First-principles data

a-In–Ga–Zn–O with cation ratio In:Ga:Zn = 1:1:2, Ga atom (with a share of the trapped electrons; neighbours O at 1.87, 1.89 and 1.94 Å; nearest metal Zn at 2.34 Å; 2.52 Å from the defect) at interstitial H (charge -1; as a hydroxyl; nearest metals Ga at 2.3 Å, Zn at 2.5 Å, Ga at 2.5 Å, Ga at 2.8 Å and Zn at 3.0 Å); LAK on r2SCAN geometries (remark: such values missed their lab check; a learned potential made the glass; metals trap two of the electrons, and in HSE06 such forms are almost never as stable as charge +1; includes a lasting rearrangement of the glass); ⁷¹Ga NMR quadrupolar coupling parameter C_Q: -23.2 MHz; asymmetry η_Q of the quadrupole coupling tensor: 0.61
Ga vacancy point defect near the junction of GaN(0001) and Al0.5Ga0.5N lattice-coherent with it in the plane, 1.0 Å into the Al0.5Ga0.5N from interface 2, the N face, (000-1), of GaN against Al0.5Ga0.5N, at a site bonded to 4 N, Fermi level at the VBM of GaN, against α-Ga; r²SCAN (remark: one site in one model; not checked against measurements); defect formation energy in charge state 0: 7.46 eV; defect formation energy in charge state -1: 8.28 eV; defect formation energy in charge state -2: 9.55 eV; defect formation energy in charge state -3: 11.15 eV
O interstitial in 5:1:6 (In:Ga:Zn) amorphous In-Ga-Zn oxide, E_F − E_CBM = 0, Δμ = 0 with respect to ½O2; HSE06 (remark: a learned potential made the glass; not checked against measurements, and a related check on crystals missed); σ(E_f) over sites, q = -2: 0.30 eV
BiSbTe3 (P2/m), ruthenium in an interstitial position (Ru_{i}), chemically ordered alloy; G₀W₀@r2SCAN + r2SCAN+rVV10 relaxation energies (remark: an unsure finite-size correction; a lower state may be missing; spin-orbit coupling matters here, and is left out; less sure for a partly filled d or f shell; a charge may not be stable; not converged with the cell's size; not checked against measurements); E(2+/+) - E_VBM: 0.32 eV